Computed values

Crystal  Space group  Theory  Average distance between Mo and its 15 nearest neighbours [Å]
MoTiSi  Ima2, no. 46  DFT (r2SCAN)  2.936